Simulation summary

formula & symmetry & case & theory & heat of solution of Mo on Ti's site [eV] & heat of solution of Mo on Ti's site at saturation [eV] & change of volume by one atom of Mo on Ti's site [Å³] & binding energy of Mo on Ti's site with a vacancy [eV] \\
\hline
rock-salt TiN & Fm-3m & dilute Mo solute & DFT-r2SCAN & 0.36 & 0.42 & 1.1 & 0.13 \\